Computed values

1. VMo3 (space group P4/mmm), (102) surface: DFT-r2SCAN γ_surf 3.05 J m-2
2. (110) Re3V surface (space group Pm-3n): DFT-r2SCAN γ_surf 3.11 J m-2
3. (11-22) BBeLa surface (space group P6_3/mmc): DFT-r2SCAN γ_surf 0.61 J m-2
4. PaRu2OsB (space group P4/mmm), (001) surface: DFT-r2SCAN γ_surf 2.67 J m-2
5. Li3Nd2ErSe2S4 (space group P-3m1), (0001) surface: DFT-r2SCAN γ_surf 0.32 J m-2
6. (111) Ag3Al surface (space group Pm-3m): DFT-r2SCAN γ_surf 0.94 J m-2
7. YCu2 (space group Imma), (121) surface: DFT-r2SCAN γ_surf 1.23 J m-2
8. (331) Cd3Y surface (space group Fm-3m): DFT-r2SCAN γ_surf 0.95 J m-2